With HISS, we obtain for interstitial H near the interface of Al2O3 on As-terminated In0.5Ga0.5As(001) (5.0 Å into the amorphous Al2O3 from interface 1, the upper As-terminated (001) face of In0.5Ga0.5As against Al2O3, bonded to 1 O at charge +1, bonded to 2 Al at charge -1) (remark: one site in one model; shallow levels aren't counted; its depth differs with its charge) a stable charge state at the VBM of In0.5Ga0.5As of 1 e and a charge state with the lowest formation energy for E_F at the CBM of In0.5Ga0.5As of -1 e.